Computed values

Crystal & Symmetry & Case & Theory & Result \\
\hline
TlHgCl$_{3}$ & Pnma, no. 62 & - & SevenNet-l3i5 (machine-learned potential) & ΔE$_{f}$ -0.8 eV atom⁻¹ \\
In4P3Sb & Pmm2 & - & HISS & computed largest eigenvalue gap in the neighborhood of the Fermi level 0.972 eV; computed highest occupied to lowest unoccupied eigenvalue gap 0.972 eV \\
ordered Ba$_{0.5}$Ca$_{0.5}$S(11$\bar{2}$0) & P6$_{3}$/mmc, no. 194 & 4.2 Å film & HISS & computed lowest direct bandgap 3.525 eV \\
LuVO$_{4}$ (lutetium orthovanadate) & C2/c, no. 15 & Pt substituting for Lu (Pt$_{\mathrm{Lu}}$), 1 in 4 & HSE06 & substitution energy E$_{sub}$ 11.4 eV \\
HfPd$_{2}$ & I4/mmm, no. 139 & - & BEEF-vdW & volume per atom 17 Å3/atom \\
PdNi$_{2}$Ge$_{2}$Si & P4mm, no. 99 & neutral Pd vacancy (V$_{\mathrm{Pd}}$), 24-atom cell & LDA & DOS near E$_{F}$ (about ±0.4 eV) 0.480 states/eV per atom \\
TiMnRuAl(110) & F$\bar{4}$3m, no. 216 & 6.3 Å film & GGA-PBEsol & computed bandgap 0.0 eV \\
ordered Ba$_{0.5}$Sr$_{0.5}$AuAs$_{0.75}$P$_{0.25}$ & C2, no. 5 & - & HSE06 & computed bandgap 0.0 eV \\